Simulation summary

At the PET-MAD-S 1.6 (machine-learned potential) level, NbVRu in I4mm shows a G_VRH of 86.55 GPa, a Young's modulus (Voigt–Reuss–Hill average) of 225.9 GPa, an elastic stiffness constant C11 of 330.4 GPa, an elastic stiffness constant C12 of 134.7 GPa, an elastic stiffness constant C13 of 127.8 GPa and an elastic stiffness constant C33 of 300.4 GPa.
At the PET-OMAD-S (machine-learned potential) level, Ga5AlAs4N2 in P3m1 shows a G_VRH of 34.88 GPa, a Young's modulus (Voigt–Reuss–Hill average) of 91.75 GPa, an elastic stiffness constant C11 of 121.4 GPa, an elastic stiffness constant C12 of 68.98 GPa, an elastic stiffness constant C13 of 47.22 GPa and an elastic stiffness constant C33 of 178.3 GPa.